DFT results

Q: What does LAK on r2SCAN geometries give for an O atom (bonded to 1 In, 1 Ga and 1 Zn; to 1 In, 1 Ga and 2 Zn without the defect; 2.45 Å from the defect) at an O vacancy holding two H (charge +2; as one H on metal and a hydroxyl; the missing O was bonded to 1 In, 1 Ga and 1 Zn; nearest metals In at 2.0 Å, Ga at 2.0 Å, Zn at 2.5 Å, Zn at 2.9 Å and Ga at 2.9 Å) in amorphous InGaZnO4 (cooled at 3 K/ps) (remark: such values missed their lab check; a learned potential made the glass)?
A: The ¹⁷O QCC (C_Q) is -4.25 MHz.